Li2Si3O7 in Pbcm; r2SCAN+rVV10; E_form -2.91 eV per atom
LuBiO3 in R3c; HSE06; E_form -2.35 eV per atom
pyrochlore Eu2Mo2O7; r²SCAN; E_form -2.70 eV per atom
Dy3SiS2 in Immm; r²SCAN; E_form -1.89 eV per atom